Computed values

Q: What does r2SCAN give for Mn2Fe3Al4 [P-3m1] (at 12 GPa)?
A: The lattice constant a is 4.071 Å, the lattice constant c is 7.500 Å, the density is 5.945 g/cm³ and the mean distance to the nearest neighbour is 2.450 Å.

Task: estimate the r2SCAN result for MoTiCSi [R3m].
Answer: lattice constant a 3.073 Å, lattice constant c 19.15 Å, density 5.849 g/cm³, mean distance to the nearest neighbour 2.245 Å, shortest distance from Mo to its first shell of neighbours 2.121 Å and longest distance from Mo to its first shell of neighbours 2.121 Å